Calculated properties

Compound  Symmetry  System  Theory  Result
InYSe₃  #156  -  HSE06+D3(BJ)  computed widest DOS gap near the Fermi level EF 1.442 eV; computed energy gap between occupied and unoccupied states 1.442 eV
B₆C  #166  arsenic dopant on a carbon site, 1 of 8 replaced  DFT-r2SCAN  substitution energy 0.21 eV